{"compound": "S-substituted polar orthorhombic ZrO2 (Pca2_1) with S on 1.56% of the anion sites", "system": "stress-free, Zr32O63S cell", "method": "r2SCAN+rVV10", "effective coordination number of Zr": 6.7, "mean bond length of Zr [Å]": 2.151, "effective coordination number of O": 3.4, "mean bond length of O [Å]": 2.148, "effective coordination number of S": 3.3, "mean bond length of S [Å]": 2.453}
{"compound": "perovskite SrZrO3 with 1 Al for Zr and 1 interstitial H in 8 formula units", "system": "lowest arrangement found, stress-free, space group P1", "method": "r2SCAN+rVV10", "remark": "not checked against measurements", "effective coordination number of Zr": 5.9, "largest displacement of Zr from its ideal site [Å]": 0.10, "mean bond length of Al [Å]": 1.960, "shortest bond of Al [Å]": 1.925, "effective coordination number of Al": 6, "largest displacement of Al from its ideal site [Å]": 0.02}